First-principles data

otherwise H-covered Si(001)-2×1 with rebonded SB steps, reaction SiH3Cl(g) → SiH2Cl* + H* (dissociative adsorption) at the two atoms of the upper terrace's last dimer (bare Si and bare Si), 4.73 nm² cell by transition-state theory on RPBE//r²SCAN+rVV10 (remark: r2SCAN+rVV10 missed its lab check on barriers) → log10 r (r in s⁻¹ per free site), from the gas phase at 1 Torr and 400 °C -1.7, log10 r (r in s⁻¹ per free site), from the gas phase at 1 Torr and 600 °C -0.9, log10 r (r in s⁻¹ per free site), from the gas phase at 1 Torr and 800 °C -0.3, log10 r (r in s⁻¹ per free site), from the gas phase at 1 Torr and 1000 °C 0.1
a 3-atom Zn cluster on α-cristobalite SiO2(101) with 2.4 OSiMe3 and 2.4 OH per nm², lowest form found, unreacted with the surface by r²SCAN+rVV10 (remark: this method missed its lab check; an atom lies within the surface; includes the cost of raising sunken adatoms to the surface) → cluster binding energy per atom vs. separated adatoms on the surface (positive = bound) 0.10 eV